Simulation summary

* alpha-quartz GeO2 [P3121], Sc atom occupying a Ge lattice site (Sc_{Ge}): HSE shortest Sc–O bond length, q = +3 1.85 angstrom, off-center displacement of Sc (charge state +3) 1.55 angstrom, shortest Sc–O bond length, q = +1 1.86 angstrom, off-center displacement of Sc (charge state +1) 1.40 angstrom, shortest Sc–O bond length, q = -1 1.94 angstrom, off-center displacement of Sc (charge state -1) 0.16 angstrom
* Cu2O [Pn-3m], Sc atom occupying a Cu lattice site (Sc_{Cu}): r²SCAN shortest Sc–O bond length, q = +2 2.01 angstrom, off-center displacement of Sc (charge state +2) 1.23 angstrom, shortest Sc–O bond length, q = +1 2.01 angstrom, off-center displacement of Sc (charge state +1) 1.21 angstrom, shortest Sc–O bond length, q = 0 2.01 angstrom, off-center displacement of Sc (charge state 0) 1.21 angstrom
* HfZrO4 [P-1], Sc atom occupying a Hf lattice site (Sc_{Hf}), alloy with an ordered atomic arrangement: HSE (remark: this charge state isn't settled) shortest Sc–O bond length, q = +3 2.04 angstrom, off-center displacement of Sc (charge state +3) 0.33 angstrom, shortest Sc–O bond length, q = +2 2.05 angstrom, off-center displacement of Sc (charge state +2) 0.34 angstrom